Crystal & Space group & Case & Functional & Remark & Result \\
\hline
one oxygen atom introduced into the amorphous WN structure & - & over-barrier hopping only, averaged over simulation cells & PBEsol + harmonic transition-state theory on rescaled r2SCAN geometries and vibrations & not checked against measurements; one hop may have a higher saddle; an unconverged hop may be higher; mostly host atoms move at a saddle, so the prefactor is poor; leaves out a cell with no converged saddle; for H in metallic glasses such barriers are mostly above the measured ones; a learned potential made the glass; may be off by several orders of magnitude & common logarithm of the diffusion coefficient D (m² s⁻¹) at 25 °C -47.8; common logarithm of the diffusion coefficient D (m² s⁻¹) at 100 °C -39.5; common logarithm of the diffusion coefficient D (m² s⁻¹) at 400 °C -24.9 \\
Ti2AlC & P63/mmc & Cl migration by the interstitial mechanism, in the fastest direction, within the (001) plane & PBEsol + harmonic transition-state theory on rescaled r2SCAN geometries and vibrations & not checked against measurements; one saddle of the network is mostly a move of host atoms, with an assumed prefactor; a lower path may have been missed; most of the impurity would be trapped at vacancies, so a measured diffusivity would be lower & log₁₀[D(100 °C)/(m² s⁻¹)] -19.5; log₁₀[D(400 °C)/(m² s⁻¹)] -13.2; log₁₀[D(800 °C)/(m² s⁻¹)] -10.3; Arrhenius activation energy Ea of diffusion at 400 °C 1.04 eV; log₁₀[D₀/(m² s⁻¹)] at 400 °C -5.5 \\
TiAl3 & I4/mmm, no. 139 & I interstitial migration, I on the Al site with that Al atom displaced, slowest direction (nearly isotropic) & PBEsol + harmonic transition-state theory on rescaled r2SCAN geometries and vibrations & not checked against measurements; the lowest interstitial has a host atom off its site, which may take a high barrier to reach; a lower, broken-up form of the interstitial isn't counted; the small cell strains the saddle, raising its energy; one saddle of the network is mostly a move of host atoms, with an assumed prefactor; a lower path may have been missed; most of the impurity would be trapped at vacancies, so a measured diffusivity would be lower; reaching this path from the most stable site may cost more & log₁₀[D(100 °C)/(m² s⁻¹)] -37.3; log₁₀[D(400 °C)/(m² s⁻¹)] -23.8; log₁₀[D(800 °C)/(m² s⁻¹)] -17.5; Arrhenius activation energy Ea of diffusion at 400 °C 2.25 eV; log₁₀[D₀/(m² s⁻¹)] at 400 °C -6.9 \\
Ta & Im-3m, no. 229 & B interstitial migration & r2SCAN + harmonic transition-state theory & this method missed its lab check on diffusivities & log₁₀[D(100 °C)/(m² s⁻¹)] -20.2; log₁₀[D(400 °C)/(m² s⁻¹)] -14.1; log₁₀[D(800 °C)/(m² s⁻¹)] -11.3; Arrhenius activation energy Ea of diffusion at 400 °C 1.01 eV; log₁₀[D₀/(m² s⁻¹)] at 400 °C -6.5 \\